Simulation summary

Crystal & Method & Remark & Conduction band discontinuity (Ta$_2$Ti$_2$O$_9$ minus 4H-SiC) [eV] \\
\hline
a-Ta$_2$Ti$_2$O$_9$/4H-SiC heterojunction & r2SCAN with hybrid band edges & a learned potential made the glass; this method failed a lab check: barrier for electrons & -0.061 \\